First-principles data

Formula, Symmetry, System, Theory, Volume [Å³ per atom]
TaNb3C2N2, Cm, +1% uniaxial strain along [010], PET-OMat-S (machine-learned potential), 13.1
CrTiSiN, R3m, -1% biaxial strain in the (0001) plane, GGA-PBEsol, 11.2